DFT results

ωB97M-V//ωB97X-D3(BJ) run on gas-phase DI channel e⁻ + WO(OH) → 2e⁻ + W(OH)⁺ + O (remark: not checked against measurements) finished: thermochemical threshold energy at 0 K = 14.93 eV
B2GP-PLYP-D3(BJ)//ωB97X-D3(BJ) run on gas-phase DI channel e⁻ + SOI₂ → 2e⁻ + SI₂⁺ + O (remark: not checked against measurements) finished: thermochemical threshold energy at 0 K = 12.43 eV
r²SCAN-D4//ωB97X-D3(BJ) run on gas-phase dissociative ionization e⁻ + AcOEt → CH3C(O)OCH2 + CH3⁺ + 2 e⁻, parent molecule: ethyl acetate (remark: a structure keeps a stray imaginary mode) finished: thermochemical threshold energy at 0 K = 13.57 eV
PBE0-D3(BJ)//ωB97X-D3(BJ) run on gas-phase dissociative ionization e⁻ + HiPr-amd → (CH3)2CHNC(CH3)NH + iPr⁺ + 2 e⁻, parent molecule: N,N'-diisopropylacetamidine finished: thermochemical threshold energy at 0 K = 10.63 eV